AlN (P63mc) at a doping level of 3.0×10²¹ cm⁻³ (6.25% substitution of Al by C), periodic array of neutral dopants, at the undoped r2SCAN lattice, site symmetry m / r²SCAN (remark: not checked against measurements) / mean NN distance dNN of C 1.829 angstrom / d_min(C–NN) 1.493 angstrom / d_max(C–NN) 2.819 angstrom / displacement Δr of C relative to the host lattice site 0.35 angstrom / total magnetic moment per dopant 1 μ_B / average nearest-neighbor distance of the replaced atom in the undoped crystal 1.891 angstrom